Calculated properties

Q: What does RPBE//r2SCAN+rVV10 give for the reaction Fe* + TMEDA(g) → Fe(TMEDA)* (TMEDA = tetramethylethylenediamine) at a top Fe atom (originally bonded to 5 Cl) on FeCl2(10-14) (1.50 nm² cell) (remark: not checked against measurements; its electronic state is in doubt)?
A: The reaction energy of ligand uptake is 0.10 eV.

Task: estimate the rev-vdW-DF2 result for the dissociation step *CHCHCCO → *CHCHC + *CO on the (100) facet of Ir (remark: this method missed its lab check).
Answer: forward activation barrier from the adsorbed reactant 0.45 eV

Task: estimate the DFT-HSE06 result for a nearest-neighbor N_O–N_O pair in ferroelectric orthorhombic HfO2 (charge +3, spin 1/2, on the O site with 3 Hf at a mean 2.10 Å and the O site with 4 Hf at a mean 2.18 Å, about C1 symmetry, nucleus: O with 4 Hf at 2.14 to 2.28 Å, 4.39 Å from the atom with the most spin) (remark: the electron may be partly the host's own; the sign means little, as η is near 1).
Answer: nuclear quadrupole coupling constant of ¹⁷O -0.62 MHz and asymmetry parameter η 0.90

Q: What does DFT-HSE06 give for Mg on Si's site next to P on C's site in 4H-SiC (space group P63mc) (on the quasi-cubic site of C and the quasi-cubic site of Si, net spin 2 μB at charge +1 and 1 μB at charge 0) (remark: the spin is unsure)?
A: The ΔQ in the one-dimensional configuration coordinate diagram (+1/0) is 0.92 amu^½ Å and the largest single-atom relaxation between charge states +1 and 0 is 0.07 Å.

Q: What does DFT-r2SCAN give for F bound to the Ta vacancy in tetragonal TaTiN2 (space group I4_1/amd) (remark: not checked against measurements; the real crystal is probably full of vacancies, unlike this ideal one; the lone vacancy reconstructs, with one Ti atom moved from its own site to a site of Ta)?
A: The base-10 logarithm of the number of vacancies per host atom needed to bind half of the fluorine atoms at 100 °C is -20.3, the base-10 logarithm of the number of vacancies per host atom needed to bind half of the fluorine atoms at 400 °C is -11.2 and the base-10 logarithm of the number of vacancies per host atom needed to bind half of the fluorine atoms at 800 °C is -7.0.

Task: estimate the DFT-HSE06 result for oxygen vacancy with incorporated sulfur near the interface between amorphous HfO2 and the amorphous InGaZnO4 beneath it (0.8 Å deep in a-InGaZnO4, measured from interface 1) (remark: one site in one model; a metastable level; the passivant doesn't stay bonded at the defect; includes a wider rearrangement of the stack; an unsure charge correction; this method missed its lab check).
Answer: +5/+4 trap level above the valence band edge of amorphous InGaZnO4 1.54 eV

Task: estimate the DFT-r2SCAN result for an O atom (bonded to 2 In and 1 Zn; 3.10 Å from the defect) at an O vacancy (charge 0; the missing O was bonded to 1 In and 2 Zn; nearest metals Zn at 1.2 Å, In at 1.8 Å, Zn at 2.5 Å, Zn at 3.3 Å and Zn at 3.3 Å) in amorphous In-Ga-Zn oxide (In:Ga:Zn = 2:1:3) (remark: not checked against measurements; a learned potential made the glass; with the core hole its sign may differ).
Answer: initial-state ΔBE(O 1s) vs. the O mean in the defect-free film -0.75 eV and O 1s BE shift (initial state only, same atom, defective minus pristine) 0.01 eV

Task: estimate the RPBE on r2SCAN geometries result for a neutral Al vacancy in AuAl2 (space group Fm-3m) (remark: not checked against measurements).
Answer: E_f (bulk Al reference) 1.49 eV

Q: What does rev-vdW-DF2//r2SCAN+rVV10 give for the etch step (*Ge)2GeI2 + I(g) → (*Ge)GeI3 + *Ge• (I• breaking the Ge-Ge back bond; once the site has reacted with 1 HI) on Ge(100) 2×1 with both atoms of every dimer bearing one H (surface unit cell of 1.28 nm²) (remark: r2SCAN+rVV10 missed its lab check on barriers; a structure isn't fully relaxed; its electronic state is in doubt; semilocal DFT tends to lower or remove radicals' barriers; the saddle may be that of another motion)?
A: The barrier height above an intermediate is 0.15 eV, the reverse barrier from an intermediate is 0.33 eV and the overall energy barrier (largest energy rise from any state to any later state) is 0.15 eV.

Q: What does r2SCAN+rVV10 give for an adsorbed zinc cluster of 5 atoms on clean TaC(100) (most stable of the structures adsorbed flat)?
A: The minimum Zn–Zn distance within the cluster is 2.50 Å, the min. distance to a surface carbon atom is 2.08 Å, the cluster net charge from Bader analysis is 0.34 e, the cluster-projected net spin moment, Hirshfeld scheme is 0.0 μ_B and the metal–support adhesion energy of the whole cluster, with the free cluster held in its adsorbed shape (positive if bound) is 6.00 eV.

Task: estimate the r2SCAN+rVV10 result for SiH2Cl2 adsorbed on the hydroxylated (1-102) surface of α-Al2O3 carrying 4.1 terminal and 4.1 bridging OH per nm² (coverage 0.82 per nm², reacted: split into SiH2Cl (on O) and Cl (on Al), 1 Si-Cl bond opened) (remark: not checked against measurements; other products may be lower).
Answer: energy change on reactive adsorption of the gas-phase molecule (negative if exothermic) -1.84 eV

Q: What does rev-vdW-DF2 give for CH2C(OH)CHCO* → CH2C(O)CHCO* + H* on Pt(111)?
A: The O-H bond length in the transition state (breaking bond) is 1.40 Å, the rigid-slab imaginary frequency at the first-order saddle point, given as a positive number is 759 cm-1, the transition-state net Bader charge of the adsorbate is 0.03 e and the ΔE_ZPE‡ for the forward reaction is -0.16 eV.